When Cd5Hg2S7 (space group R3m) is calculated with PET-OMat-S (machine-learned potential), the compression modulus is 52 GPa. We ran MACE-MPA-0 (machine-learned potential) on Ca4ZnO5 (space group I4) and found that its compression modulus is 102 GPa. We ran HSE06 hybrid DFT on Zn$_{4}$La$_{3}$Si$_{2}$ (space group P-62m) and found that its compression modulus is 66 GPa. When AgTa$_{2}$ (space group Fmmm) (lattice fixed to that of Ta$_{2}$Zn) is calculated with r2SCAN meta-GGA, the compression modulus is 217 GPa. When Ni$_{3}$Pt$_{2}$ (space group I4/mmm) is calculated with EAM (force field), the compression modulus is 197 GPa. We ran DFT-LDA on HgTl4P4Te (space group R3m) and found that its compression modulus is 54 GPa. When Nb2AuAl3 (space group R-3m) (on the lattice of Nb2NiAl3) is calculated with GGA-PBEsol, the compression modulus is 230 GPa. We ran EAM (force field) on PtPdMo (space group Cmmm) and found that its compression modulus is 177 GPa. We ran MACE-MPA-0 (machine-learned potential) on PtLaAsO (space group P4/nmm) and found that its compression modulus is 87 GPa. When Nb2Rh2AlSb (space group I-42d) is calculated with r2SCAN meta-GGA, the compression modulus is 171 GPa. When W$_{2}$TaBC (space group Pmc2$_{1}$) is calculated with GGA-PBEsol, the compression modulus is 324 GPa. When BiCu$_{2}$BSe$_{4}$ (space group Ama2) is calculated with PET-OMat-S (machine-learned potential), the compression modulus is 52 GPa. When SnY$_{2}$GeO$_{7}$ (space group Cm) is calculated with MACE-MPA-0 (machine-learned potential), the compression modulus is 96 GPa. We ran r2SCAN meta-GGA on Ru$_{8}$W (space group I4/mmm) and found that its compression modulus is 331 GPa. We ran PET-OMat-S (machine-learned potential) on Fe4Pt3Ni (space group Pmmm) and found that its compression modulus is 168 GPa. When Cu$_{4}$CoSr (space group P-6m2) is calculated with PET-OMat-S (machine-learned potential), the compression modulus is 92 GPa.